{"formula": "BaSr3Pt4Te4", "sg": "C2/m", "case": "uniaxial strain ∥ [010]: +1%", "xc": "DFT-HSE06", "elastic strain energy [meV per atom]": 1.194, "axial stress under uniaxial loading (tensile positive) [GPa]": 1.238}